DFT results

fergusonite NbYO4 (C2/c), Pd_{Nb} center, 1/8 substitution by HSE06 -> substitution energy 11.67 eV